r2SCAN meta-GGA run on Ti4CAs2P (P-3m1) finished: formation energy = -1.07 eV per atom
r2SCAN meta-GGA run on Pd2Ba4O (I4/mmm) finished: formation energy = -1.07 eV per atom
r2SCAN meta-GGA run on ScTiCoRu (P4mm) finished: formation energy = -0.55 eV per atom
r2SCAN meta-GGA run on Mg5Sr4Ba (P4/mmm) finished: formation energy = -0.05 eV per atom